Simulation summary

| crystal | space group | case | functional | remark | result |
|---|---|---|---|---|---|
| gaseous Rh(thd)(CO)2 | - | name: dicarbonyl(2,2,6,6-tetramethyl-3,5-heptanedionato)rhodium | binary-encounter-Bethe (BEB) theory on Hartree-Fock orbitals with an ωB97M-V threshold | not checked against measurements; Hartree-Fock's electronic state may differ from DFT's | Maxwell-averaged electron ionisation rate coefficient ⟨σv⟩ at Te = 2 eV 7.2e-16 m³/s; Maxwell-averaged electron ionisation rate coefficient ⟨σv⟩ at Te = 3 eV 5.8e-15 m³/s; Maxwell-averaged electron ionisation rate coefficient ⟨σv⟩ at Te = 5 eV 4e-14 m³/s; Maxwell-averaged electron ionisation rate coefficient ⟨σv⟩ at Te = 10 eV 2.3e-13 m³/s |
| aqueous half-reaction [Co(C2H4NO2)(H2O)4]²⁺ + e⁻ ⇌ [Co(C2H4NO2)(H2O)4]⁺ | - | ligand, in any protonation state: glycinate | ωB97M-V/C-PCM//B3LYP-D4 with no outer waters and a literature proton hydration energy | the same calculation in ωB97M-V/SMD missed its lab check | standard reduction potential on the SHE scale 2.22 V |
| Cu | Fm-3m | - | RPBE | not checked against measurements | EFP(Cu) for a non-interacting vacancy and interstitial 3.87 eV |
| a Si dangling bond (backed by two Si and one O) with added OH near the interface of HfO2/SiO2 on Si(001) | - | 0.6 Å into the Si from interface 1, the upper (001) face of Si against SiO2 | HSE06 | one site in one model | net magnetic moment (spin only) in charge state 0 0.00 μ_B |
| underdense amorphous InGaZnO4 of density 5.24 g/cm³ | - | O atom (bonded to 2 In and 2 Zn; to 2 In and 1 Zn without the defect; 3.40 Å from the defect) at interstitial H (charge +1; as a hydroxyl; nearest metals In at 2.8 Å, Zn at 2.9 Å, In at 3.0 Å, Zn at 3.0 Å and In at 3.1 Å) | HSE06 on r2SCAN geometries | such values missed their lab check; a learned potential made the glass; includes a lasting rearrangement of the glass | NQCC C_Q for ¹⁷O 1.52 MHz |
| gas-phase reaction TeHEt → Te + C2H6 | - | - | PBE0-D3(BJ) | not checked against measurements; spin-orbit coupling is treated only roughly | enthalpy of reaction at 298 K 75.0 kJ/mol; reaction entropy at 298 K and 1 bar 95 J/(mol K) |
| wz-Ga0.75Sc0.25N with a cation-site Al concentration of 25% | - | zero external stress, random alloy modelled by one Ga24Sc12Al12N48 SQS | r2SCAN+rVV10 | not checked against measurements | stiffened longitudinal acoustic velocity along c 7.86 km/s |
| (0001) face of 4H-SiC with one hydrogen atom bonded to every surface silicon atom | - | etch step (*C)3SiH + H2O(g) + H2O(g) → (*C)3Si(OH) + H2(g) + H2O(g) (H2O replacing H, with a second H2O as the proton's relay), cell area 0.98 nm² | r2SCAN+rVV10 | this method missed its lab check on barriers; on the hexagonally stacked one of this polytype's two terraces | energy barrier from the adsorbed reactants to the transition state 1.24 eV; transition-state energy relative to the separated reactants 0.77 eV; reverse barrier from the adsorbed products 2.03 eV |